Calculated properties

tetragonal Zr2NbAu (space group P4/mmm, No. 123)
functional: DFT-r2SCAN
interband contribution to ε2 at 3 eV: 12
interband contribution to ε2 at 5 eV: 9.9

tetragonal V2MnB2 (space group P4/mbm, No. 127)
functional: DFT-r2SCAN
interband contribution to ε2 at 3 eV: 21
interband contribution to ε2 at 5 eV: 11

Ca3Mg2Al (space group Cmmm)
functional: DFT-r2SCAN
interband contribution to ε2 at 3 eV: 6.6
interband contribution to ε2 at 5 eV: 2.1

Heusler Co2FeSn (space group Fm-3m)
functional: DFT-r2SCAN
interband contribution to ε2 at 0.5 eV: 2.7
interband contribution to ε2 at 0.75 eV: 0.77
interband contribution to ε2 at 1 eV: 0.37
interband contribution to ε2 at 1.25 eV: 2.5
interband contribution to ε2 at 1.5 eV: 34
interband contribution to ε2 at 2 eV: 27

ScBC (space group Immm)
functional: DFT-r2SCAN
interband contribution to ε2 at 3 eV: 12
interband contribution to ε2 at 5 eV: 5.3

tetragonal Mg2Rh5SnP2 (space group P4/mbm, No. 127)
functional: DFT-r2SCAN
interband contribution to ε2 at 0.5 eV: 52
interband contribution to ε2 at 0.75 eV: 43
interband contribution to ε2 at 1 eV: 33
interband contribution to ε2 at 1.25 eV: 19
interband contribution to ε2 at 1.5 eV: 18
interband contribution to ε2 at 2 eV: 14

tetragonal MgPt5Au2 (space group I4/mmm, No. 139)
functional: DFT-r2SCAN
interband contribution to ε2 at 3 eV: 12
interband contribution to ε2 at 5 eV: 5.4

B2 ScRh (space group Pm-3m)
functional: DFT-r2SCAN
interband contribution to ε2 at 0.5 eV: 90
interband contribution to ε2 at 0.75 eV: 56
interband contribution to ε2 at 1 eV: 38
interband contribution to ε2 at 1.25 eV: 26
interband contribution to ε2 at 1.5 eV: 17
interband contribution to ε2 at 2 eV: 9.9

tetragonal Pd3Pt4Sb (space group I4/mmm, No. 139)
functional: DFT-r2SCAN
interband contribution to ε2 at 3 eV: 13
interband contribution to ε2 at 5 eV: 6.0

cubic YScIrCu (space group F-43m, No. 216)
functional: DFT-r2SCAN
interband contribution to ε2 at 3 eV: 8.5
interband contribution to ε2 at 5 eV: 13

antiperovskite Ce3AlC
functional: DFT-r2SCAN
interband contribution to ε2 at 0.5 eV: 19
interband contribution to ε2 at 0.75 eV: 44
interband contribution to ε2 at 1 eV: 45
interband contribution to ε2 at 1.25 eV: 31
interband contribution to ε2 at 1.5 eV: 24
interband contribution to ε2 at 2 eV: 18

Mg4Ag2Zn (space group R-3m)
functional: DFT-r2SCAN
interband contribution to ε2 at 0.5 eV: 92
interband contribution to ε2 at 0.75 eV: 56
interband contribution to ε2 at 1 eV: 31
interband contribution to ε2 at 1.25 eV: 25
interband contribution to ε2 at 1.5 eV: 23
interband contribution to ε2 at 2 eV: 27

orthorhombic Ni4Pt3 (space group Immm, No. 71)
functional: DFT-r2SCAN
interband contribution to ε2 at 0.5 eV: 94
interband contribution to ε2 at 0.75 eV: 53
interband contribution to ε2 at 1 eV: 43
interband contribution to ε2 at 1.25 eV: 38
interband contribution to ε2 at 1.5 eV: 34
interband contribution to ε2 at 2 eV: 23

Ni3Ti-type ZrPd3
functional: DFT-r2SCAN
interband contribution to ε2 at 0.5 eV: 11
interband contribution to ε2 at 0.75 eV: 8.2
interband contribution to ε2 at 1 eV: 12
interband contribution to ε2 at 1.25 eV: 17
interband contribution to ε2 at 1.5 eV: 19
interband contribution to ε2 at 2 eV: 32

orthorhombic Ca6Pt5 (space group Immm, No. 71)
functional: DFT-r2SCAN
interband contribution to ε2 at 0.5 eV: 44
interband contribution to ε2 at 0.75 eV: 59
interband contribution to ε2 at 1 eV: 38
interband contribution to ε2 at 1.25 eV: 29
interband contribution to ε2 at 1.5 eV: 26
interband contribution to ε2 at 2 eV: 15

BaNi3Zn2 (space group P6/mmm)
functional: DFT-r2SCAN
interband contribution to ε2 at 3 eV: 12
interband contribution to ε2 at 5 eV: 6.5